amorphous InGaZnO4, In atom (with a share of the trapped electrons; neighbours O at 2.10, 2.12 and 2.15 Å; nearest metal Ga at 3.12 Å; 1.69 Å from the defect) at an O vacancy (charge 0; the missing O was bonded to 3 In and 1 Ga; nearest metals In at 1.7 Å, In at 2.2 Å, Ga at 2.2 Å, In at 2.3 Å and Ga at 3.5 Å) by HSE06 on r²SCAN geometries (remark: such values missed their lab check, which had only other elements; a learned potential made the glass; it may ionize in a larger cell) -> ¹¹⁵In quadrupole coupling C_Q (eQV_zz/h) 167 MHz, EFG tensor asymmetry 0.45